1. Sr2NiCuAl4 [Amm2]: DFT (r2SCAN) energy width ΔE of the hyperbolic window 0.00 eV, average interband contribution to Im(ε) in the 800–2500 nm range 28
2. V8Pt [I4/mmm]: DFT (r2SCAN) energy width ΔE of the hyperbolic window 0.00 eV, average interband contribution to Im(ε) in the 800–2500 nm range 54
3. tetragonal Y3AgGa12 [P4/mmm, #123]: DFT (r2SCAN) energy width ΔE of the hyperbolic window 0.00 eV, average interband contribution to Im(ε) in the 800–2500 nm range 63
4. tetragonal Zr2MnPt [P4/mmm, #123]: DFT (r2SCAN) energy width ΔE of the hyperbolic window 0.00 eV, average interband contribution to Im(ε) in the 800–2500 nm range 48
5. orthorhombic HfCoCu [Cmcm, #63]: DFT (r2SCAN) energy width ΔE of the hyperbolic window 0.00 eV, average interband contribution to Im(ε) in the 800–2500 nm range 38
6. Cu6GaSi [Pmm2]: DFT (r2SCAN) energy width ΔE of the hyperbolic window 0.00 eV, average interband contribution to Im(ε) in the 800–2500 nm range 30
7. orthorhombic Mg2Ag5In [Pbam, #55]: DFT (r2SCAN) energy width ΔE of the hyperbolic window 0.00 eV, average interband contribution to Im(ε) in the 800–2500 nm range 26
8. Nb11W [Immm]: DFT (r2SCAN) energy width ΔE of the hyperbolic window 0.00 eV, average interband contribution to Im(ε) in the 800–2500 nm range 20
9. monoclinic NiPt2Ge3 [C2/m, #12]: DFT (r2SCAN) energy width ΔE of the hyperbolic window 0.00 eV, average interband contribution to Im(ε) in the 800–2500 nm range 32
10. tetragonal PdPt2Al2 [P4/mbm, #127]: DFT (r2SCAN) energy width ΔE of the hyperbolic window 0.00 eV, average interband contribution to Im(ε) in the 800–2500 nm range 32
11. tetragonal Ba2PtAgN [P4/mmm, #123]: r2SCAN+rVV10 energy width ΔE of the hyperbolic window 0.00 eV, average interband contribution to Im(ε) in the 800–2500 nm range 17
12. orthorhombic MgCu5Zn7 [Imm2, #44]: DFT (r2SCAN) energy width ΔE of the hyperbolic window 0.00 eV, average interband contribution to Im(ε) in the 800–2500 nm range 67
13. ZrTe2 [P63mc]: r2SCAN+rVV10 energy width ΔE of the hyperbolic window 0.04 eV, average interband contribution to Im(ε) in the 800–2500 nm range 15
14. hexagonal Sc4MgSnC2 [P-6m2, #187]: DFT (r2SCAN) energy width ΔE of the hyperbolic window 0.00 eV, average interband contribution to Im(ε) in the 800–2500 nm range 31
15. hexagonal HoNiP [P63/mmc, #194]: DFT (r2SCAN) energy width ΔE of the hyperbolic window 0.00 eV, average interband contribution to Im(ε) in the 800–2500 nm range 16
16. Co2GaAl [P4/mmm]: DFT (r2SCAN) energy width ΔE of the hyperbolic window 0.00 eV, average interband contribution to Im(ε) in the 800–2500 nm range 21